thermal ALD of Mo on Mo(110) from MoOCl4, then NH3, doses: 10 Pa for 2 s then 100 Pa for 10 s, with 5 s purges | a mean-field microkinetic model on rev-vdW-DF2 (worse than guessing on published processes) (remark: this model missed its lab check; saturation is unsure, as dense layers rebuild the surface; no growth of Mo, with solid MoO2 favoured; that may be false, as this functional puts deposition too far uphill) | net Mo growth per cycle (200 °C) 0.00 atoms/nm² | net Mo growth per cycle (300 °C) 0.00 atoms/nm² | net Mo growth per cycle (400 °C) 0.00 atoms/nm²